{"compound": "Mn1 Pd1 Si2 Y1(100)", "space_group": "I4̄m2, No. 119", "system": "4.0 Å thick layer", "method": "r²SCAN", "average nearest-neighbour interatomic distance [angstrom]": 2.510, "z_max − z_min of the slab's atomic positions [angstrom]": 2.858, "shortest interatomic distance [angstrom]": 2.363}